Simulation summary

GGA-PBEsol gives hexagonal Na$_2$LiSbO$_4$ (P$\bar{6}$m2) ((0001)-plane biaxial strain: -0.5%) (remark: without LO-TO splitting) a maximum zone-center phonon frequency (no LO-TO splitting) of 795 1/cm.